Calculated properties

Compound; Case; Theory; Remark; Arrhenius activation energy of molecular desorption (250 °C) [eV]; Log10 of the rate constant of molecular desorption in s⁻¹ (150 °C); Log10 of the rate constant of molecular desorption in s⁻¹ (250 °C)
OH-terminated amorphous SiO2 (4.1 OH nm⁻²); "bis(cyclopentadienyl)dimethylhafnium adsorbed on a full inhibitor layer of butylphosphonic acid (bound by BuPO3H2 + OH* → PC4H10O3* + H2O; 3.4 per nm²), lateral cell area: 1.45 nm²"; transition-state theory on rev-vdW-DF2//r2SCAN+rVV10; "not checked against measurements; one patch of a glass that a learned potential made; the slab has a lower form; with estimated vibrations"; 0.55; 11.2; 12.5